Simulation summary

- bare Cu2O (111) substrate, surface Cu atom (bonded to O, and to Cl of the adsorbate; 0.7 Å below the adsorbate-free surface's top heavy atom) beside reacted SiH2Cl2 (split into ClH2Si (on Cu and O) and Cl (on Cu)), adsorbed at an areal density of 0.81/nm²: HSE06 ΔSCF on r²SCAN+rVV10 geometries (remark: its lab check passed, but had no case like this; another termination may be more stable; the surface is metastable, as it has a lower form; includes a rearrangement of the slab; its calibration, in a metal, may not carry over; other products may be lower; less sure for a transition metal in a compound) Cu 2p3/2 BE (vs. E_vac of the adsorbate-free surface, one-point calibration to experiment) 937.82 eV
- bare Cu(111) slab, surface Cu atom (bonded to 9 Cu, and to C of the adsorbate; 0.1 Å above the adsorbate-free surface's top heavy atom; one of 6 alike) beside the adsorbed product of the step AlMe2* → AlMe* + Me* (earlier: AlMe3 monomer dissociates at its bond to Me), adsorbed at an areal density of 1.14/nm²: PBEsol ΔSCF on r²SCAN+rVV10 geometries (remark: its lab check passed, but had no case like this; the product may have lower forms) Cu 2p3/2 binding energy (referenced to the Fermi level, calibrated to one measured line) 932.63 eV, ΔEB(Cu 2p3/2) relative to the substrate line -0.19 eV